Calculations on an O atom (bonded to 1 Ga and 3 Zn at 1.84 to 2.22 Å) in amorphous InGaZnO_x (In/Ga/Zn molar ratio 1/1/4) (defect-free, quenched sample 2) with r²SCAN (remark: such values missed their lab check; a learned potential made the glass) yield a quadrupole coupling C_Q of ¹⁷O of -3.41 MHz and a field-gradient asymmetry η of 0.72.
Calculations on the reaction [C2H3O2]* + Mo(PhEt)2 → [C2H3O2]Mo(PhEt)* + PhEt (Mo(PhEt)2 = bis(ethylbenzene)molybdenum) at a full inhibitor layer of acetic acid (bound by AcOH → C2H3O2* + ½ H2; 5.6 per nm²) on clean TiN(100) (1.78 nm² cell) with r2SCAN+rVV10 (remark: a spectator ligand has slipped on or left its metal; an unconfirmed saddle) yield a Bader charge of the reacting O atom at the transition state of -1.24 e and a Bader charge of the reacting Mo atom at the transition state of 1.20 e.
With ωB97X-D3(BJ), we obtain for gaseous Ti(SiH3)Cl3 a dipole moment of 0.35 D.
With r2SCAN+rVV10, we obtain for N,N'-diisopropyl-N'',N''-dimethylguanidine adsorbed on hydroxylated α-Al2O3(0001), with 15.3 bridging OH per nm² (coverage 0.73 per nm², intact) a deformation energy of the surface of 0.06 eV, a deformation energy of the adsorbate of 0.22 eV, an interaction energy of the deformed adsorbate and surface of -1.27 eV and a nonlocal dispersion term of the adsorption energy of -0.66 eV.
Calculations on the gas-phase dissociative electron attachment e⁻ + nBuOH → nPr + CH2OH⁻ (parent molecule: 1-butanol) with B2GP-PLYP-D3(BJ)//ωB97X-D3(BJ) (remark: not checked against measurements) yield a thermochemical threshold energy at 0 K of 3.84 eV.
Calculations on diffusion of the interstitial O along the Σ5 (310)[001] symmetric tilt grain boundary in CsCl-type IrAl with r²SCAN (remark: not checked against measurements) yield a segregation energy from the same defect in bulk IrAl (negative if bound) of -3.22 eV.
Calculations on monoclinic (P21/c) HfO2 with Sc on 6.25% of the cation sites and compensating vacancies on 1.56% of the O sites (clamped to the polar phase's (111) plane at +2% biaxial strain, in its own lowest orientation, one quasi-random Hf30Sc2O63 cell) with r²SCAN (remark: not checked against measurements) yield a mean static permittivity (at fixed strain) of 18.4, a static permittivity normal to the film (at fixed strain, with its long axis at about 55° to the film's normal, its twofold axis at about 55° to the film's normal and the normal within its obtuse angle) of 19.1, a mean optical permittivity of 4.64, a lowest principal static permittivity (at fixed strain) of 15.4, a middle principal static permittivity (at fixed strain) of 19.4 and a highest principal static permittivity (at fixed strain) of 20.4.
Calculations on the reaction MoOF4 → MoOF3* + F* on OH-terminated a-MoO3 (4.1 OH/nm²) as a model for molybdenum native oxide (1.46 nm² cell) with HSE06-D3(BJ)//r2SCAN+rVV10 (remark: not checked against measurements; one patch of a glass that a learned potential made) yield a reaction energy (from the separated reactants to the adsorbed products) of -0.77 eV.
Calculations on the reaction Ta(CH3O)5(g) + 2 SiHCl3(g) → TaSi2(s) + 5 CO(g) + 11/2 H2(g) + 6 HCl(g) with optB88-vdW//rev-vdW-DF2 (remark: this method missed its lab check, putting depositions too far uphill) yield an electronic reaction energy of 15.28 eV, a reaction free energy with each gas at 1 bar (200 °C) of 4.95 eV, a reaction free energy with each gas at 1 bar (300 °C) of 3.19 eV and a reaction free energy with each gas at 1 bar (400 °C) of 1.43 eV.
Calculations on N migration by the interstitial mechanism in Ti (P63/mmc) (at the highest saddle for diffusion along [001], N next to 5 Ti) with r²SCAN (remark: rough, from a coarse k-mesh) yield a relaxation volume of 7.6 Å³.
With r2SCAN-D4//ωB97X-D3(BJ), we obtain for gaseous ZnMe(tBu) (name: (tert-butyl)(methyl)zinc) (remark: not checked against measurements; more diffuse functions might bind the anion more; the ion is at best metastable) an adiabatic electron affinity of -0.26 eV and an anion vertical detachment energy of 0.32 eV.
Calculations on the reaction NH2(surface) + 1/2 F2(g) → F(surface) + 1/2 N2(g) + H2(g) on β-Si3N4(0001) with 6.0 NH2 per nm² and 6.0 NH per nm², after exchanging 2.0 NH2 per nm² for F (1.50 nm² cell) with HSE06//r2SCAN+rVV10 (remark: not checked against measurements) yield a mean reaction energy (from zero up to this coverage) of -2.90 eV.
Calculations on Te on O's site in monoclinic ZrO2 (P21/c) (on the O site with 3 Zr neighbours at a mean 2.09 Å, net spin 0 μB at charge 0 and 1 μB at charge -1) with DD-r2SCAN (remark: from an extrapolated curve; such values missed their lab check) yield a relaxation energy (charge -1, from the geometry of charge 0) of 0.71 eV and a Huang Rhys factor (charge -1, from the geometry of charge 0) of 16.
With PBE0-D3(BJ), we obtain for the gas-phase reaction AsMe2(OEt) → AsMe2 + OEt a As-O distance to the leaving ligand in the reactant of 1.807 Å, a total Wiberg-Mayer bond order to the leaving ligand of 0.80, a relaxed force constant of the bond that breaks of 324 N/m, a Bader charge on the leaving ligand in the reactant of -0.61 e and an electronic dissociation energy to unrelaxed fragments of 303 kJ/mol.
Calculations on an O atom (bonded to 2 In and 2 Zn; to 2 In and 1 Zn without the defect; 3.69 Å from the defect) at an O vacancy holding two H (charge +2; as one H on metal and a hydroxyl; the missing O was bonded to 2 In and 2 Zn; nearest metals In at 2.0 Å, Zn at 2.5 Å, In at 2.8 Å, Zn at 3.1 Å and Zn at 3.5 Å) in amorphous In-Ga-Zn oxide (In:Ga:Zn = 1:1:2) with r²SCAN (remark: not checked against measurements; a learned potential made the glass; without the cell's charged background, about 0.2 eV higher per unit of positive charge; with the core hole its sign may differ) yield an initial-state O 1s binding-energy shift (relative to its element's mean in the defect-free film) of 0.60 eV and an initial-state O 1s binding-energy shift (relative to the same atom without the defect) of 0.89 eV.
With LAK, we obtain for hexagonal Al2Hf6Pt (P-62m) (r2SCAN structure) a product ρλ of resistivity and mean free path (constant mean free path, along a) of 59.5 ×10⁻¹⁶ Ω m², a product ρλ of resistivity and mean free path (constant mean free path, along c) of 5.96 ×10⁻¹⁶ Ω m² and a product ρλ of resistivity and mean free path (constant mean free path, from the conductivity's mean over directions) of 14.9 ×10⁻¹⁶ Ω m².
Calculations on the gas-phase reaction YCl3(NH2Me) → YCl3 + MeNH2 with a collision-limit estimate on CCSD(T)//PBE0-D3(BJ) (remark: not checked against measurements) yield a log10 of an upper bound on the high-pressure rate constant in s⁻¹ (200 °C) of 0.2, a log10 of an upper bound on the high-pressure rate constant in s⁻¹ (300 °C) of 3.3 and a log10 of an upper bound on the high-pressure rate constant in s⁻¹ (400 °C) of 5.4.
With r²SCAN, we obtain for an oxygen vacancy in monoclinic IGZO (InGaZnO4) (P2/m) (with its cations ordered, in its lowest form at each charge) (remark: not checked against measurements) a lowest principal value of the elastic dipole (positive if it expands the crystal) (charge 0) of -8.6 eV, a middle principal value of the elastic dipole (positive if it expands the crystal) (charge 0) of -8.5 eV and a highest principal value of the elastic dipole (positive if it expands the crystal) (charge 0) of -2.2 eV.
Calculations on gaseous ScCl3(NH3)⁻ (doublet, anion of: amminetrichloroscandium) with ωB97X-D3(BJ) yield a zero-point energy of 1.112 eV, a lowest harmonic wavenumber of 53 cm-1 and a highest harmonic wavenumber of 3659 cm-1.
Calculations on splitting of CH3OH* into co-products CH3* and OH* on the (110) face of tungsten with harmonic transition-state theory on optB88-vdW//rev-vdW-DF2 (remark: the same calculation in rev-vdW-DF2 missed its lab check on barriers; a structure isn't fully relaxed) yield a log10 of the forward rate constant in s⁻¹ (200 °C) of 4.1, a log10 of the forward rate constant in s⁻¹ (300 °C) of 5.8, a log10 of the forward rate constant in s⁻¹ (400 °C) of 7.0, a log10 of the backward rate constant in s⁻¹ (300 °C, per site at unit coverages) of -9.5 and a log10 of the reaction probability per collision from the gas (300 °C) of -2.7.
Calculations on gaseous RuI (name: ruthenium monoiodide) with CCSD(T)//ωB97X-D3(BJ) (remark: not checked against measurements; probably a little low, as the bonds to iodine come out too short) yield a vertical electron affinity of 1.55 eV.
With ωB97M-V/SMD//B3LYP-D4, we obtain for the aqueous cleavage of the Si-O bond of Si(OH)2-O in the ring Si(OH)2O(SiH2O)3 (a cluster model of SiO2) by OH⁻ (3 further explicit waters, etchant at 1 mol/L, associative path) (remark: this method missed its lab check) an electronic energy of the reactant complex relative to the separated reactants of -96.8 kJ/mol, an electronic energy of the first transition state relative to the separated reactants (Si-O forms and H transfer) of -38.9 kJ/mol, an electronic energy of the intermediate relative to the separated reactants (adduct) of -88.0 kJ/mol, an electronic energy of the second transition state relative to the separated reactants (Si-O breaks) of -57.6 kJ/mol and an electronic energy of the product complex relative to the separated reactants of -90.2 kJ/mol.
With r2SCAN+rVV10, we obtain for polar orthorhombic (Pca21) ZrO2 with Y on 6.25% of the cation sites and Ta on 6.25% of the cation sites ((001) film at 0% biaxial strain, one quasi-random Zr28Y2Ta2O64 cell, single domain, axis 1 the long one and 3 along the polarization as counted from fluorite) (remark: not checked against measurements) a piezoelectric constant d33,f of a clamped film (along its normal) of -4.64 pm/V.
Calculations on the reaction Ti(CH3CH(CH2)CH3)I3* → Ti(CH3C(CH2)CH3)I3* + H* on Al-terminated γ-TiAl(110) with rev-vdW-DF2 (remark: this method missed its lab check; further bonds break past the saddle) yield an activation barrier from the adsorbed reactant of 1.09 eV.